First-principles data

SiGa [Fm-3m, no. 225] by PET-OMAD-S (machine-learned potential) → ΔE relative to I-4m2 51.46 meV atom⁻¹
tantalum tungsten molybdenum selenide TaW2MoSe8 [P-6m2, no. 187] by PBE+D3(BJ) → mass density 8.774 g/cm^3, average nearest-neighbor distance ⟨dNN⟩ 2.547 Å, length of lattice vector a 3.314 Å, lattice constant c 25.39 Å, Mo-site bond length averaged over the 6 nearest neighbours 2.533 Å
hafnium titanium oxide HfTi3O8 [Cmmm, no. 65], +1.5% strain along the [010] axis, no transverse cell relaxation by GFN1-xTB (tight binding) → calculated bandgap energy 1.47 eV
scandium indium gallium nitride ScInGa2N4 [Pm, no. 6], +4.5% strain along the [100] axis, no transverse cell relaxation by HSE (remark: doubtful: the step to a band edge, which was taken from another method's bands, may not hold here) → calculated bandgap energy 2.20 eV